With DFT-PBEsol, we obtain for a slab cut parallel to the (001) plane of Ni3La3Ge2 (thickness: approx. 8 Å, indexing: ordered cell, substitution: Y for outermost La) an avg. NN distance rNN of 2.538 Å, a thickness between the outermost atoms of 5.335 Å and a first-neighbor distance from a substitutional site to the film's host atoms of 2.960 Å. With DFT-r2SCAN, we obtain for IrBaP(001) surface (Cmce) (11.5-Å-thick slab) an avg. NN distance rNN of 2.576 Å, a slab thickness between the outermost nuclei of 10.20 Å and a smallest interatomic separation of 2.156 Å. Calculations on the (10-10) surface of CaAuSb (P63mc) (12.1 Å film) with DFT-r2SCAN yield an avg. NN distance rNN of 2.835 Å, a slab thickness between the outermost nuclei of 10.80 Å and a smallest interatomic separation of 2.658 Å. With DFT-r2SCAN, we obtain for GaCu3Au3(0001) surface (P6_3/m) (11.2-Å-thick slab) an avg. NN distance rNN of 2.592 Å, a slab thickness between the outermost nuclei of 9.249 Å and a smallest interatomic separation of 2.557 Å. With DFT-r2SCAN, we obtain for Fe2CeP2(100) surface (I4/mmm) (5.7-Å-thick slab) an avg. NN distance rNN of 2.316 Å, a slab thickness between the outermost nuclei of 4.219 Å and a smallest interatomic separation of 2.097 Å. With DFT-r2SCAN, we obtain for InCaSrN(001) surface (Cmcm) (14.8-Å-thick slab) an avg. NN distance rNN of 2.569 Å, a slab thickness between the outermost nuclei of 12.73 Å and a smallest interatomic separation of 2.376 Å. With DFT-r2SCAN, we obtain for RuV2(10-11) surface (P-3m1) (10.7-Å-thick slab) an avg. NN distance rNN of 2.449 Å, a slab thickness between the outermost nuclei of 9.593 Å and a smallest interatomic separation of 2.350 Å. With DFT-r2SCAN, we obtain for CuZrHf4(110) surface (P4/mmm) (8.8-Å-thick slab) an avg. NN distance rNN of 2.843 Å, a slab thickness between the outermost nuclei of 6.875 Å and a smallest interatomic separation of 2.677 Å. Calculations on the (110) surface of ZrCu2Zn (Fm-3m) (6.5 Å film) with DFT-r2SCAN yield an avg. NN distance rNN of 2.611 Å, a slab thickness between the outermost nuclei of 4.542 Å and a smallest interatomic separation of 2.565 Å. Calculations on Nb3Si2(100) surface (P4/mbm) (10.1-Å-thick slab) with DFT-r2SCAN yield an avg. NN distance rNN of 2.535 Å, a slab thickness between the outermost nuclei of 8.579 Å and a smallest interatomic separation of 2.421 Å. Calculations on the (101) surface of La4Y4Sc (I4/mmm) (9.1 Å film) with DFT-PBEsol yield an avg. NN distance rNN of 3.361 Å, a slab thickness between the outermost nuclei of 7.494 Å and a smallest interatomic separation of 3.327 Å. With DFT-PBEsol, we obtain for Mn3B4(100) surface (Immm) (5.8-Å-thick slab) an avg. NN distance rNN of 1.883 Å, a slab thickness between the outermost nuclei of 4.553 Å and a smallest interatomic separation of 1.696 Å. Calculations on AlPdCaSi2(100) surface (I-4m2) (6.1-Å-thick slab) with DFT-r2SCAN yield an avg. NN distance rNN of 2.549 Å, a slab thickness between the outermost nuclei of 4.424 Å and a smallest interatomic separation of 2.345 Å. With DFT-r2SCAN, we obtain for Pt2ScY(110) surface (Fm-3m) (9.5-Å-thick slab) an avg. NN distance rNN of 2.757 Å, a slab thickness between the outermost nuclei of 7.712 Å and a smallest interatomic separation of 2.694 Å. With DFT-r2SCAN, we obtain for AgBaSi(001) surface (P2_13) (10.2-Å-thick slab) an avg. NN distance rNN of 2.744 Å, a slab thickness between the outermost nuclei of 8.995 Å and a smallest interatomic separation of 2.404 Å. With DFT-r2SCAN, we obtain for Pd5Sc4Ca(110) surface (P4/mmm) (9.4-Å-thick slab) an avg. NN distance rNN of 2.728 Å, a slab thickness between the outermost nuclei of 7.729 Å and a smallest interatomic separation of 2.615 Å. With DFT-PBEsol, we obtain for NbAgRb2Se4(100) surface (Fddd) (4.5-Å-thick slab) an avg. NN distance rNN of 2.677 Å, a slab thickness between the outermost nuclei of 4.360 Å and a smallest interatomic separation of 2.373 Å. With DFT-PBEsol, we obtain for a slab cut parallel to the (100) plane of CoSmGe (approximately 11 Å thick, with Pb on the outermost Ge sites) (remark: doubtful) an avg. NN distance rNN of 2.503 Å, a thickness between the outermost atoms of 10.95 Å and a first-neighbor distance from a substitutional site to the film's host atoms of 2.617 Å. With DFT-r2SCAN, we obtain for PdHf2Si2(100) surface (C2/m) (13.4-Å-thick slab) an avg. NN distance rNN of 2.526 Å, a slab thickness between the outermost nuclei of 12.70 Å and a smallest interatomic separation of 2.334 Å. With DFT-r2SCAN, we obtain for the (100) surface of TlAuI6 (C2/m) (21.6 Å film) an avg. NN distance rNN of 2.814 Å, a slab thickness between the outermost nuclei of 20.07 Å and a smallest interatomic separation of 2.579 Å. With DFT-PBEsol, we obtain for the (11-20) surface of La2Ag2SiSn (P3m1) (7.0 Å film) an avg. NN distance rNN of 2.818 Å, a slab thickness between the outermost nuclei of 5.169 Å and a smallest interatomic separation of 2.566 Å. Calculations on HfMnSb2(10-10) surface (P-3m1) (10.3-Å-thick slab) with DFT-PBEsol yield an avg. NN distance rNN of 2.717 Å, a slab thickness between the outermost nuclei of 9.390 Å and a smallest interatomic separation of 2.646 Å. With r2SCAN+D3(BJ), we obtain for a 2D form of Nb3Te2 (I4/mmm) (1 ML) an avg. NN distance rNN of 2.882 Å, a thickness between the outermost atoms of 5.978 Å and a unit-cell parameter a of 3.493 Å. With DFT-HSE06, we obtain for Ga2NP(010) surface (Cm) (5.3-Å-thick slab) an avg. NN distance rNN of 2.009 Å, a slab thickness between the outermost nuclei of 4.293 Å and a smallest interatomic separation of 1.851 Å.